## ordered In0.25Al0.75As (#215), Cd incorporated on the Al sublattice, an ordered alloy
DFT (r2SCAN) results
Bader charge of the Cd atom in charge state 0: 0.54 e
Bader charge of the Cd atom in charge state -1: 0.55 e